DFT results

We ran r²SCAN on nickel iridium telluride (Ni2IrTe4) [#12] and found that its Re εr at 633 nm wavelength is -4.0 and its absorptive part ε2 of the complex permittivity for 633 nm light is 16.

We ran r²SCAN on Heusler Ni2ZrAl and found that its Re εr at 633 nm wavelength is 12 and its absorptive part ε2 of the complex permittivity for 633 nm light is 12.

When cerium disilicide [#141] is calculated with r²SCAN, the Re εr at 633 nm wavelength is -1.8 and the absorptive part ε2 of the complex permittivity for 633 nm light is 20.

When C1 Hf1 Se1 Zr1 [#187] is calculated with r²SCAN, the Re εr at 633 nm wavelength is -2.0 and the absorptive part ε2 of the complex permittivity for 633 nm light is 12.

We ran r²SCAN on Sc4Rh2PdAg [R-3m] and found that its Re εr at 633 nm wavelength is -4.5 and its absorptive part ε2 of the complex permittivity for 633 nm light is 9.6.

When Au3Sn2Bi intermetallic [#11] is calculated with r²SCAN, the Re εr at 633 nm wavelength is -29 and the absorptive part ε2 of the complex permittivity for 633 nm light is 19.

When As1 Ge3 Pd4 Sr2 [#115] is calculated with r²SCAN, the Re εr at 633 nm wavelength is -9.4 and the absorptive part ε2 of the complex permittivity for 633 nm light is 11.

When Zr6GaSn2 intermetallic [#189] is calculated with r²SCAN, the Re εr at 633 nm wavelength is -4.6 and the absorptive part ε2 of the complex permittivity for 633 nm light is 18.

When molybdenum chromium germanide (Mo2CrGe) [#131] is calculated with r²SCAN, the Re εr at 633 nm wavelength is 2.5 and the absorptive part ε2 of the complex permittivity for 633 nm light is 33.

When Ag2CuSbTe4 [I-42m] is calculated with r²SCAN+rVV10, the Re εr at 633 nm wavelength is 6.4 and the absorptive part ε2 of the complex permittivity for 633 nm light is 6.2.

When Sr3Zn2Ga intermetallic [#123] is calculated with r²SCAN, the Re εr at 633 nm wavelength is -8.3 and the absorptive part ε2 of the complex permittivity for 633 nm light is 12.

When Sc4MgRu3 intermetallic [#123] is calculated with r²SCAN, the Re εr at 633 nm wavelength is 1.5 and the absorptive part ε2 of the complex permittivity for 633 nm light is 16.